Calculated properties

* m-HfO2, interstitial lithium atom, charge 0, spin 1/2, about C1 symmetry, nucleus: Hf with 7 O at 2.03 to 2.25 Å, 3.65 Å from the atom with the most spin: PBEsol on HSE06 geometries (remark: hardly checked against measurements for such a metal; this charge is never the stable one; the orbital term is left out, and may be large; the isotropic part lacks core polarization) isotropic hyperfine coupling constant of ¹⁷⁷Hf 7.73 MHz, dipolar ¹⁷⁷Hf hyperfine coupling constant T (A∥ = a_iso + 2T) -0.35 MHz